Simulation summary

Formula	Case	Functional	Remark	Line energy of a shear domain wall in the Frenkel-Kontorova model [eV/nm]	Tensile domain-wall energy per unit length in the FK model [eV/nm]	Width of a tensile domain wall in the Frenkel–Kontorova model [nm]
parallel bilayer WSi₂N₄ sliding AbBcBbA BcCaCcB → AbBcBbA CaAbAaC (sites lettered from the bottom, anions in capitals)	biaxial strain of +2%, stacking sequence read from the bottom up, capital letters denote anions	r2SCAN+rVV10	not checked against measurements	1.764	2.868	11.03
a bilayer of MoSSe (Se-Mo-S from the bottom) on MoSSe (S-Mo-Se from the bottom) sliding from AbA BcB to AbA CaC stacking	under a vertical pressure of 8 GPa, sites lettered from the bottom, anions in capitals	DFT-LDA	not checked against measurements	1.978	3.163	2.98
two WSSe layers sliding from AbA BcB to AbA CaC stacking, the top one S-W-Se and the bottom one Se-W-S from below	1 GPa pressure applied perpendicular to the layers, first letter is the lowest site, anion sites in capitals	r2SCAN+rVV10	not checked against measurements	1.140	1.810	5.84